First-principles data

* wurtzite AlN (#186), Mg_Al-Y_Al pair, charge +1, spin 1, about C1 symmetry, nucleus: Mg with 4 N at 1.96 to 2.11 Å, part of the defect, 2.1 Å from the atom with the most spin: HSE06 hybrid DFT (remark: the isotropic part lacks core polarization) smallest-magnitude principal value of the ²⁵Mg hyperfine tensor 0.98 MHz, principal value of A(²⁵Mg) with the second-largest magnitude 4.73 MHz, principal value of A(²⁵Mg) with the greatest magnitude 5.21 MHz
* SiH2OC(CH3)(CHC(CH3)(O)) adsorbed on Rh(100): rev-vdW-DF2 (remark: some starts fell apart, so it may be short-lived) d_Si–H of the adsorbed species 1.50 Å
* vapor-phase oxidative addition (OA) step RhCl3 + PH3 → RhH(PH2)Cl3: PW6B95-D3(BJ)//ωB97X-D3(BJ) (remark: the same calculation in ωB97M-V missed its lab check on transition metals' reaction enthalpies; a ground state's spin is unsure; a species has a lower, rearranged form; the bond is only partly broken in the product) enthalpy change of the reaction at 298 K -29.4 kJ mol⁻¹
* Pca2_1 HfO2 (001) slab in vacuum (4 cation layers), polar axis along c, 1×2 supercell, 1 O²⁻ transferred from the negative to the positive surface per 52 Å²: one-shot HSE06 on r²SCAN+rVV10 orbitals and geometries (remark: not checked against measurements; it may have no barrier to the lower form; only metastable; the k-mesh can miss a band edge) electron affinity χ of the positively poled surface, referenced to the bulk conduction band minimum 1.77 eV, χ (bulk CBM, P⁻ surface) 2.66 eV
* gas-phase dissociative ionization e⁻ + WO(NMe2) → WO + NMe2⁺ (rearranged) + 2 e⁻: PBE0-D3(BJ)//ωB97X-D3(BJ) (remark: not checked against measurements; a ground state's spin is unsure) thermochemical threshold Eth(0 K) 9.59 eV
* Cl at the bcc W Σ11 (113)[1-10] symmetric tilt boundary, one impurity atom per 1.00 nm²: DFT (PBEsol) (remark: the same calculation in r2SCAN missed its lab check) impurity segregation energy from substitutional solution in bulk tungsten, energetically most favourable site (negative if bound) -2.87 eV
* cassiterite (SnO2), Mg_Sn defect, N↑ − N↓ equivalent to 3 μB at q = +1 and 2 μB at q = 0: r2SCAN meta-GGA (remark: the same atoms are lower as another defect; the spin is unsure; one charge would lose its carrier to a band) offset ΔQ of the potential energy curve minima for charge states +1 and 0 2.69 amu^½ Å, peak atomic displacement for the +1/0 charge-state pair 0.14 Å
* bilayer of PtSSe (S-Pt-Se from the bottom) on GaS sliding from AbbA BcA to AbbA CaB stacking, sites labeled bottom to top, uppercase for anions and lowercase for cations, strained to the same lattice parameter: optB86b-vdW (remark: not checked against measurements; sensitive to the choice of valence shells) interlayer binding energy (in AbbA BcA stacking) 21.11 meV/Å², sliding barrier out of AbbA BcA stacking 21.26 meV per unit cell, sliding barrier per area (out of AbbA BcA stacking) 1.886 meV/Å², Eb for sliding from AbbA CaB stacking 16.72 meV per unit cell, peak interlayer shear stress (out of AbbA BcA stacking) 450 MPa
* a Si vacancy near the interface of nitrided SiO2 on Si0.75Ge0.25(110) strained to Si, 2.7 Å into the Si0.75Ge0.25 from interface 1, at a site bonded to 2 Ge + 2 Si: r2SCAN meta-GGA (remark: one site in one model; a nearby site is lower; a lower state of another sort isn't counted; the defect moves or rebonds away from this site; includes a wider rearrangement of the stack; its rebonding leaves an atom further out short of a bond; not converged with the cell's size; the same calculation in HSE06 missed its lab check) Hubbard U of the defect level, U_eff, with q = +1 as the middle charge state 0.47 eV, Hubbard U of the defect level, U_eff, with q = 0 as the middle charge state 0.56 eV
* cubic GaAs, Si_As-Vac_As pair, N↑ − N↓ equivalent to 1 μB at q = +1 and 0 μB at q = 0: DD-r²SCAN (remark: one charge is never the lowest (negative U); other motions may carry the capture; one vibration describes it poorly; from an extrapolated curve; such barriers missed their lab check, and real ones can be far lower) electron capture barrier from Marcus theory (initial charge state +1) 0.10 eV
* a single Zr adatom at a B step (with a triangular microfacet) of Zr(0001): transition-state theory on RPBE with PBEsol's prefactor (remark: the same calculation in r2SCAN+rVV10 missed its lab check on barriers; the program warned about an electronic state; the slab's magnetism may be an artefact; only a scale, as the barrier is under 3 kT) k_terrace per path for hopping (T = 25 °C) 7e+11 s⁻¹, k_terrace per path for hopping (T = 100 °C) 7.9e+11 s⁻¹, k_terrace per path for hopping (T = 250 °C) 9e+11 s⁻¹, k_terrace per path for hopping (T = 400 °C) 9.7e+11 s⁻¹
* Si0.5Ge0.5(100)-(2×1), with one H on each dimer atom, etch step (*Ge)(*Si)(*SiH)GeH + H2O(g) → (*Si)(*SiH)GeH(OH) + *GeH (H2O breaking the Ge-Ge back bond), at the Ge that starts bonded to H at 1.54, Si at 2.40, Si at 2.46 and Ge at 2.44 Å, whose 2.44 Å bond breaks, 1.22 nm² cell: HSE06-D3(BJ)//r²SCAN+rVV10 with a ωB97M-V cluster correction (remark: not checked against measurements; one random arrangement of the alloy) pre-reaction adsorption energy (negative = favorable) -0.25 eV, E(product) − E(separated reactants) 0.86 eV